First-principles data

Within r²SCAN+rVV10, the reaction O-H* + In(acac)3 → O-In(acac)2* + Hacac (first ligand exchange) on (010)-oriented β-Ga2O3 with a hydroxylated surface, 5.8 terminal and 5.8 bridge-bonded OH per nm² (A = 1.37 nm² per surface cell) is found to have a length of the newly formed In-O bond in the product of 2.19 Å.